r2SCAN+rVV10 run on MoCl5/Si(100)-(2×1)-Cl (one Cl bonded to each dimer atom), coverage 0.85 per nm², intact finished: shortest nonbonded distance from adsorbate Mo to surface Cl = 4.05 Å, largest change in Mo-Cl bond length on adsorption = 0.006 Å